Computed values

Co$_{3}$In$_{2}$O$_{8}$ (C2/m, No. 12) was studied in HSE06, where its V/N equals 10.3 Å³/atom.